Calculated properties

[PBE] L12 PdAu3 (space group Pm-3m, cubic): density of states within about 0.4 eV of the Fermi level = 0.384 states/eV per atom, shear modulus (Hill average) = 23.12 GPa, Young's modulus (Hill average) = 65.90 GPa, energy of mixing from Pd and Au in the Fm-3m structure = -74.39 meV/atom, Poisson's ratio (Hill average) = 0.425, longitudinal speed of sound in a polycrystal = 3.256 km/s
[PBEsol] tetragonal Fe6PtPd (space group P4/mmm, tetragonal): density of states within about 0.4 eV of the Fermi level = 1.144 states/eV per atom, spin polarisation near the Fermi level = -38.97 %, largest spin moment on one atom = 2.655 μB